Formula & Case & Theory & Remark & log10 of the uptake selectivity for Cu(111) over SiO$_{2}$ (ratio of rates) at 250 °C & log10 of the uptake selectivity for Cu(111) over SiO$_{2}$ (ratio of rates) at 400 °C & log10 of the uptake selectivity for Cu(111) over SiO$_{2}$ (ratio of rates) at 550 °C \\
\hline
bare Cu(111) versus amorphous SiO2 with 4.1 OH per nm² & initial uptake of MoOCl4 with no inhibitor, precursor at 10 Pa & transition-state theory on r2SCAN+rVV10 (no better than guessing on published processes) & this method missed its lab check on sticking probabilities; first steps on ideal surfaces, not a film's selectivity; one patch of a glass that a learned potential made; the slab has a lower form; this approach missed its lab check on selectivity; uptake on Cu(111) may be too high & 1.2 & 1.8 & 2.3 \\